Simulation summary

ordered Ta₀.₅Nb₀.₅ (Pm3̄m) by rSCAN => near-Fermi-level density of states (DOS, window half-width ≈ 0.2 eV) 1.432 states/eV per atom, ⟨vF⟩ 5.482 10⁵ m/s